DFT results

Compound & Space group & Functional & Result \\
\hline
TaGa$_3$Ba$_3$Si$_2$O$_{14}$ & #150 & r2SCAN & in-plane (ab) hole effective mass 18 m0; hole mass parallel to the c-axis 2.3 m0 \\
Cu$_2$BaF$_8$ & #5 & r2SCAN & m$_h$* (∥ a) 3.8 m0 \\
CsBiBeCl6 & P3 & r²SCAN+rVV10 & in-plane (ab) hole effective mass 4.3 m0; hole mass parallel to the c-axis 5.1 m0 \\
Ag8TiS6 & Pna21 & r2SCAN & b-axis hole mass m$_h$,b 2.9 m0; hole mass parallel to the c-axis 3.1 m0; m$_h$* (∥ a) 5.4 m0 \\
PdTiO4 & I41md & r2SCAN & in-plane (ab) hole effective mass 2.0 m0; hole mass parallel to the c-axis 2.3 m0 \\
K5H3Cl2 & C2/m & r²SCAN+rVV10 & b-axis hole mass m$_h$,b 3.7 m0; hole effective mass m$_h$* at 4° from [100] 6.2 m0; effective mass of holes at 4° to the ab-plane normal 20 m0 \\
Ti$_2$CeNaO$_6$ & #155 & r²SCAN+U & in-plane (ab) hole effective mass 19 m0; hole mass parallel to the c-axis 20 m0 \\
AuCoO$_2$ & #194 & r²SCAN+U & in-plane (ab) hole effective mass 0.48 m0; hole mass parallel to the c-axis 3.9 m0 \\
AuCsSe$_2$ & #127 & r²SCAN+rVV10 & in-plane (ab) hole effective mass 1.1 m0; hole mass parallel to the c-axis 1.1 m0 \\
AlGa$_2$La$_3$O$_9$ & #164 & r2SCAN & in-plane (ab) hole effective mass 1.7 m0; hole mass parallel to the c-axis 1.7 m0 \\
OsGdCa$_2$O$_6$ & #12 & r2SCAN & hole eff. mass (5° from bc-plane normal) 2.2 m0; b-axis hole mass m$_h$,b 5.8 m0; hole band mass in a direction inclined at 5° to [001] 6.1 m0 \\
Bi$_2$O$_3$ & #60 & r²SCAN+rVV10 & hole mass parallel to the c-axis 1.4 m0; m$_h$* (∥ a) 2.1 m0; b-axis hole mass m$_h$,b 3.2 m0 \\
RhPTe & #29 & r2SCAN & b-axis hole mass m$_h$,b 0.29 m0; m$_h$* (∥ a) 0.29 m0; hole mass parallel to the c-axis 0.68 m0 \\
MgNa$_4$H$_6$ & #9 & r2SCAN & m$_h$* (∥ a) 3.6 m0; b-axis hole mass m$_h$,b 5.2 m0; effective hole mass along the ab-plane normal 24 m0 \\
K3Tb2DyO6 & C2/m & r2SCAN & m$_h$* (∥ a) 1.6 m0; b-axis hole mass m$_h$,b 1.6 m0; effective hole mass along the ab-plane normal 7.2 m0 \\
NaB$_3$SeO$_7$ & #14 & r2SCAN & effective mass of holes at 5° to the ab-plane normal 2.3 m0; hole effective mass m$_h$* at 5° from [100] 13 m0 \\
Ti$_3$Bi$_2$Sm$_2$O$_{12}$ & #139 & r2SCAN & in-plane (ab) hole effective mass 1.6 m0 \\
Ca$_2$TlNaCl$_6$ & #146 & r²SCAN+rVV10 & in-plane (ab) hole effective mass 4.9 m0; hole mass parallel to the c-axis 2.6 m0 \\
C$_{18}$H$_{12}$ & #14 & r²SCAN+rVV10 & b-axis hole mass m$_h$,b 2.3 m0; hole mass parallel to the c-axis 5.3 m0; hole effective mass perpendicular to the bc plane 34 m0 \\
CuPbK$_2$F$_8$ & #2 & r2SCAN & m$_h$* at 14° from [1−10] 24 m0; m$_h$* at 14° from [01−1] 35 m0 \\
Bi$_2$Ba$_2$O$_2$Te$_3$ & #12 & r²SCAN+rVV10 & hole effective mass perpendicular to the bc plane 0.25 m0; b-axis hole mass m$_h$,b 0.29 m0; hole mass parallel to the c-axis 1.4 m0 \\
WK$_2$O$_3$S & #12 & r2SCAN & b-axis hole mass m$_h$,b 1.8 m0; m$_h$* at 22° from [101] 6.9 m0 \\
Ta$_2$MnSr$_3$O$_9$ & #164 & r²SCAN+U & in-plane (ab) hole effective mass 2.5 m0; hole mass parallel to the c-axis 2.7 m0 \\
Ba$_3$Sr$_4$B$_3$O$_9$F$_5$ & #186 & r2SCAN & hole mass parallel to the c-axis 16 m0 \\
Cs4Mg3Cl10 & I4/mmm & r²SCAN+rVV10 & in-plane (ab) hole effective mass 2.2 m0 \\
proustite Ag$_3$AsS$_3$ & - & r2SCAN & in-plane (ab) hole effective mass 0.46 m0; hole mass parallel to the c-axis 1.1 m0 \\
CaMnI4 & C2/m & r²SCAN+U+rVV10 & b-axis hole mass m$_h$,b 0.41 m0; m$_h$* at 29° from [101] 2.5 m0 \\
C$_{14}$H$_{22}$Cl$_4$N$_4$ & #2 & r²SCAN+rVV10 & hole effective mass at 10° from the b axis 4.3 m0; m$_h$* at 14° from [10−1] 13 m0; hole effective mass m$_h$* at 27° from [100] 34 m0 \\
KPaOS2 & P4/mmm & r2SCAN & in-plane (ab) hole effective mass 0.43 m0; hole mass parallel to the c-axis 6.2 m0 \\
ScCuCe$_2$S$_5$ & #36 & r2SCAN & m$_h$* (∥ a) 5.7 m0; b-axis hole mass m$_h$,b 30 m0; hole mass parallel to the c-axis 41 m0 \\
PuNaO$_4$ & #14 & r2SCAN & effective mass of holes at 14° to the ab-plane normal 6.6 m0; hole effective mass m$_h$* at 14° from [100] 12 m0; b-axis hole mass m$_h$,b 14 m0 \\
InCa$_2$SbO$_6$ & #12 & r2SCAN & hole band mass in a direction inclined at 4° to [001] 1.0 m0; b-axis hole mass m$_h$,b 2.6 m0; hole eff. mass (4° from bc-plane normal) 9.7 m0 \\